Computed values

When Ti2TaSn (space group Ama2, #40) is calculated with r2SCAN+SOC, the cell volume per atom is 18.1 Å^3/atom.